DFT results

H interstitial near where Al2O3 meets the (0001) face of Al0.25Ga0.75N, 4.6 Å into the Al0.25Ga0.75N from interface 1, the Ga face, (0001), of Al0.25Ga0.75N against Al2O3, bonded to 1 N at charge +1, bonded to 1 Al + 2 Ga at charge -1, Fermi level at the VBM of Al0.25Ga0.75N, against H2 molecules
functional: r²SCAN
remark: one site in one model; its depth differs with its charge; not checked against measurements
defect formation energy E_f for q = -1: 4.35 eV